[DD-PBE0 on HSE06 geometries] C-type Y₂O₃, Ca–N complex (Ca_{Y}–N_{O}), charge +2, spin 1, on the Y site with 6 O at a mean 2.28 Å, about C1 symmetry, nucleus: N with 1 O at 1.26 Å, 1 Ca at 2.45 Å and 2 Y at 2.67 to 2.70 Å, part of the defect and with the most spin: isotropic ¹⁴N hyperfine coupling a = 20.1 MHz, axial ¹⁴N hyperfine coupling b (A∥ = a + 2b) = -18.5 MHz, quadrupole coupling eQVzz/h of ¹⁴N = 1.98 MHz, net spin on the atom (in its Voronoi cell) = 1.323 electrons
[HSE06] Ga1 N1, Fe–Be complex (Fe_{Ga}–Beᵢ), charge +2, spin 5/2, about Cs symmetry, nucleus: N with 3 Ga at 1.94 to 1.96 Å and 1 Fe at 1.96 Å, 1.96 Å from the atom with the most spin: isotropic ¹⁴N hyperfine coupling a = 5.29 MHz, axial ¹⁴N hyperfine coupling b (A∥ = a + 2b) = 0.98 MHz, quadrupole coupling eQVzz/h of ¹⁴N = -0.54 MHz, field-gradient asymmetry η = 0.31, net spin on the atom (in its Voronoi cell) = 0.179 electrons, net s spin on the atom (in its PAW sphere) = 0.010 electrons
[PBEsol on HSE06 geometries] Al1 N1, Mn on the Al site (Mn_{Al}), charge -1, spin 5/2, about C3v symmetry, nucleus: N with 3 Al at 1.84 to 1.85 Å and 1 Mn at 2.06 Å, 2.06 Å from the atom with the most spin, mean of 3 alike: isotropic ¹⁴N hyperfine coupling a = 0.62 MHz, axial ¹⁴N hyperfine coupling b (A∥ = a + 2b) = 0.28 MHz, quadrupole coupling eQVzz/h of ¹⁴N = 0.09 MHz, net spin on the atom (in its Voronoi cell) = 0.102 electrons
[PBEsol on HSE06 geometries] h-BN in P63/mmc, Si on B's site next to a vacancy of N, at the measured lattice, charge -1, spin 1/2, about C2 symmetry, nucleus: N with 2 B at 1.42 to 1.43 Å and 1 Si at 1.86 Å, 1.86 Å from the atom with the most spin, mean of 2 alike: isotropic ¹⁴N hyperfine coupling a = 8.45 MHz, axial ¹⁴N hyperfine coupling b (A∥ = a + 2b) = 1.11 MHz, quadrupole coupling eQVzz/h of ¹⁴N = -0.59 MHz, net spin on the atom (in its Voronoi cell) = 0.026 electrons
[HSE06] β-Si₃N₄, Re on the Si site (Re_{Si}), charge +1, spin 1, about Cs symmetry, nucleus: N with 2 Si at 1.76 Å and 1 Re at 1.94 Å, 1.94 Å from the atom with the most spin: isotropic ¹⁴N hyperfine coupling a = -2.19 MHz, axial ¹⁴N hyperfine coupling b (A∥ = a + 2b) = 2.39 MHz, quadrupole coupling eQVzz/h of ¹⁴N = -1.67 MHz, field-gradient asymmetry η = 0.44, net spin on the atom (in its Voronoi cell) = 0.135 electrons, net p spin on the atom (in its PAW sphere) = 0.062 electrons
[HSE06] monoclinic HfO₂, In–N complex (In_{Hf}–N_{O}), charge +3, spin 1/2, on the O site with 3 Hf at a mean 2.08 Å, about C1 symmetry, nucleus: N with 2 O at 1.34 to 1.37 Å and 2 Hf at 2.43 to 2.58 Å, part of the defect and with the most spin: isotropic ¹⁴N hyperfine coupling a = 42.1 MHz, axial ¹⁴N hyperfine coupling b (A∥ = a + 2b) = 40.9 MHz, quadrupole coupling eQVzz/h of ¹⁴N = 4.96 MHz, field-gradient asymmetry η = 0.40, net spin on the atom (in its Voronoi cell) = 0.658 electrons, net s spin on the atom (in its PAW sphere) = 0.023 electrons
[HSE06] sinoite (Si₂N₂O), B–F complex (B_{Si}–F_{O}), charge -1, spin 1/2, about C1 symmetry, nucleus: N with 3 Si at 1.69 to 1.79 Å, 1.79 Å from the atom with the most spin (remark: this charge is never the stable one): isotropic ¹⁴N hyperfine coupling a = 10.2 MHz, axial ¹⁴N hyperfine coupling b (A∥ = a + 2b) = 1.26 MHz, quadrupole coupling eQVzz/h of ¹⁴N = -2.19 MHz, field-gradient asymmetry η = 0.08, net spin on the atom (in its Voronoi cell) = 0.027 electrons, net s spin on the atom (in its PAW sphere) = 0.003 electrons
[r2SCAN on HSE06 geometries] Si, S–N complex (S_{Si}–Nᵢ), charge 0, spin 1/2, about Cs symmetry, nucleus: N with 3 Si at 1.71 to 1.77 Å, part of the defect, 5.34 Å from the atom with the most spin (remark: the cell is far too small for this state; in a test radical the isotropic part was over 25% off the all-electron value): isotropic ¹⁴N hyperfine coupling a = 0.96 MHz, axial ¹⁴N hyperfine coupling b (A∥ = a + 2b) = 0.19 MHz